Calculated properties

Calculations on a neutral Sb atom on Si's site in clean Si(001)-2×1, strained by −3.0% in its plane (2.22 nm² cell) with RPBE//r²SCAN+rVV10 (remark: r2SCAN+rVV10 missed its lab check; may include the trapping of the dopant's carrier) yield a layer-9-to-top-layer segregation energy, negative values favour segregation of -1.77 eV, a segregation energy from layer 9 to layer 2, negative if favorable of -0.56 eV, an E_seg(9→3), inter-row site, negative = favourable of -0.29 eV, a ΔE(9→3) under a dimer row, negative when favorable of -0.23 eV, a segregation energy from the ninth to the fourth atomic layer (between the dimer rows), negative if favourable of -0.29 eV and an energy change on moving the atom from the ninth to the fourth layer, beneath a dimer row of -0.14 eV.
With HSE06-D3(BJ)//r²SCAN+rVV10, we obtain for a neutral Te atom on Ge's site in chlorine-covered germanium (001) 2×1 surface (lateral cell area of 1.28 nm²) (remark: r2SCAN+rVV10 missed its lab check; its electronic state is in doubt) a layer-9-to-top-layer segregation energy, negative values favour segregation of -1.90 eV, a segregation energy from layer 9 to layer 2, negative if favorable of -1.38 eV, an E_seg(9→3), inter-row site, negative = favourable of -0.34 eV, a segregation energy from the ninth to the fourth atomic layer (between the dimer rows), negative if favourable of -0.21 eV, an energy change on moving the atom from the ninth to the fourth layer, beneath a dimer row of 0.02 eV and an E_seg(9→6), negative = favourable of -0.03 eV.
With RPBE//r²SCAN+rVV10, we obtain for a neutral Bi atom on Si's site in clean Si(001)-2×1, strained by +1.5% in its plane (2.44 nm² cell) (remark: r2SCAN+rVV10 missed its lab check; the reference's carrier lies at the surface, so it depends on that one's depth) a layer-9-to-top-layer segregation energy, negative values favour segregation of -2.07 eV, a segregation energy from layer 9 to layer 2, negative if favorable of -0.66 eV, an E_seg(9→3), inter-row site, negative = favourable of -0.51 eV, a ΔE(9→3) under a dimer row, negative when favorable of -0.17 eV, a segregation energy from the ninth to the fourth atomic layer (between the dimer rows), negative if favourable of -0.41 eV and an energy change on moving the atom from the ninth to the fourth layer, beneath a dimer row of -0.27 eV.